According to DFT-LDA, SbP$_3$ (space group R3) has a compression modulus of 43 GPa.
According to PET-OMAD-S+D3(BJ) (machine-learned potential), SrCaAuN (space group Cmcm) has a compression modulus of 65 GPa.
According to GGA-PBEsol, Nb3CN2 (space group P-62m) has a compression modulus of 321 GPa.
At the EAM (force field) level, Ti$_4$WCo$_3$ (space group P4/mmm) shows a compression modulus of 146 GPa.
At the MACE-MPA-0 (machine-learned potential) level, Bi6O8S (space group R-3) shows a compression modulus of 32 GPa.
At the SG4 level, Mg2AlGa3O8 (space group R-3m) shows a compression modulus of 180 GPa.
According to GGA-PBEsol, ScAgSe$_2$ (space group P$\bar{3}$m1) has a compression modulus of 76 GPa.
According to r²SCAN, Ru$_2$NiCu$_5$ (space group P3m1) has a compression modulus of 201 GPa.